DFT results

TiHfH₂ (space group Pm, No. 6) by PBE -> mean distance from Hf to its 4 nearest neighbours 1.993 Å